Simulation summary

cubic rocksalt (B1) AlN with gallium and lanthanum substituting 8.33% and 8.33% of the cations, respectively, stress-free, Al₄₀Ga₄La₄N₄₈ SQS supercell, one configuration | DFT-r2SCAN (remark: the same calculation in r2SCAN+rVV10 missed its lab check) | energy relative to the wurtzite phase 544.8 meV per formula unit
GeO2 on Ge(001), Ge atom (bonded to 1 H at 1.53 Å and 3 Ge at 2.40 to 2.46 Å; 0.9 Å into the Ge from the interface) in a stack | HSE06 ΔSCF (remark: atoms' shifts narrowly missed their lab check; one small model of the interface) | core-level Ge 2p binding-energy shift (relative to the mean line inside the Ge) -0.12 eV
HfO₂ with the monoclinic P21/c structure and dual cation substitution by Sc (12.5%) and Mo (6.25%), stress-free, Hf₂₆Sc₄Mo₂O₆₄ SQS supercell, one configuration | DFT-r2SCAN (remark: not checked against measurements) | energy relative to the polar Pca21 phase -61.5 meV per formula unit
gas-phase ligand-exchange reaction HfI₄ + TiCl₄ → HfClI₃ + TiCl₃I | ωB97M-V//ωB97X-D3(BJ) (remark: not checked against measurements; a lower saddle may exist) | transition-state enthalpy at 298 K (relative to the separated reactants, singlet path, step 2 of 2) -6.0 kJ/mol
clean Co(0001), Cl atom (bonded to 3 Co of the surface; one of 2 alike) of reacted SOCl2 (split into S (on Co), O (on Co) and 2 × Cl (on Co)), adsorbate coverage of 1.19 per nm² | r²SCAN on r²SCAN+rVV10 geometries (remark: other products may be lower) | Bader charge of Cl (ground state) -0.53 e | Bader charge of Cl (with the core hole, counting its charge) -0.04 e | adsorbate's gain of Bader electrons with the core hole (which overstates the charge transfer) 0.58
clean Al(111), ordered monolayer of the alcohol C18H38O (R-OH → RO* + ½ H2, R = octadecyl), molecules packed at 4.15 per nm², 2 to a cell | r²SCAN+rVV10 on rev-vdW-DF2 geometries (remark: not checked against measurements; a thicker slab binds a little more weakly) | reaction energy per molecule (from the uncoated surface and the gas, negative if favourable) -2.57 eV
reaction of H₂O with Zr(OH)₃(OSiF₃) in water to give SiF₃(OH) and Zr(OH)₄, un-ionized molecules at 1 M in pure water, without explicit solvation | DLPNO-CCSD(T)/CBS//B3LYP-D4 plus ωB97M-V/SMD solvation (remark: checked against only a few measurements) | Gibbs energy of reaction at 25 °C 27.8 kJ/mol
α-cristobalite SiO₂(101) slab with 4.9 single Si–OH groups per square nanometer of surface, reaction Sn-O-H* + ZrCl4 → Sn-O-ZrCl3* + HCl (next cycle's ligand exchange; following O-H* + SnCl4 → O-SnCl3* + HCl and then O-SnCl3* + H2O → O-SnCl2(OH)* + HCl and then O-SnCl2(OH)* + H2O → O-SnCl(OH)2* + HCl and then O-SnCl(OH)2* + H2O → O-Sn(OH)3* + HCl; the grafted Sn is bonded to one O and one OH of the surface), simulation cell of area 1.63 nm² | rev-vdW-DF2//r²SCAN+rVV10 (remark: not checked against measurements; includes a rearrangement of the surface; the starting surface has a lower form) | adsorption energy before reaction (negative if bound) -1.59 eV